At the rev-vdW-DF2 level, SrWO4 (Cmc21) (remark: doubtful: it includes the strain energy of another functional's geometry) shows an energy relative to the I41/a phase of 72.52 meV per atom.